First-principles data

* ordered In0.5Al0.5Sb (P-4m2): HSE06 with spin-orbit coupling where it matters, at 300 K density-of-states mass of the holes in HSE06 0.24 mₑ
* Sr2ZnS3 (Pnma), point defect Cu_Zn: the study of a defect in HSE06 (with r²SCAN's lattice and size correction) defect's donor level by HSE06, below the conduction-band bottom 3.31 eV, defect's acceptor level by HSE06, above the valence-band top 0.95 eV, defect's deepest level by HSE06, from the nearer band edge 0.95 eV
* MgZnSeS (P3m1), point defect W_Zn: the study of a defect in HSE06 (with r²SCAN's lattice and size correction) defect's donor level by HSE06, below the conduction-band bottom 0.68 eV, defect's acceptor level by HSE06, above the valence-band top 2.57 eV, defect's deepest level by HSE06, from the nearer band edge 1.36 eV
* Cu2MgSiSe2S2 (C2): an optimally tuned hybrid (PBE-based, with a spin-orbit correction) computed excess of the least direct gap over the band gap, by the optimally tuned hybrid 0.00 eV
* Ca9Ge5 (P63/m): r2SCAN net moment 0.00 μB per atom
* GdNi2Ga (Pmma): r2SCAN density 8.79 g/cm³, energy above competing phases -1 meV/atom, cohesive energy 4.57 eV/atom, states at Fermi level 0.45 per eV per atom
* orthorhombic Ba2SiO4 (Pnma): r²SCAN+rVV10 bulk modulus 85 GPa
* Hg3Bi4Sb2 (P-1): HSE06 with spin-orbit coupling narrowing of HSE06's band gap by spin-orbit coupling 0.00 eV
* ordered Ge0.5Si0.5S2(110) slab (I-4): r²SCAN+rVV10 semilocal electron affinity 4.01 eV, semilocal ionisation energy 6.70 eV
* ZnBe3Se4 (P-43m), start: r²SCAN: G0W0@r²SCAN least direct gap by G0W0 from r2SCAN 4.22 eV, excess of the least direct gap over the band gap by G0W0 from r2SCAN 0.00 eV
* ZnRuO4 (I-4): r2SCAN net moment 0.00 μB per atom
* Sc8C4N (R-3m): r2SCAN energy of formation -0.81 eV per atom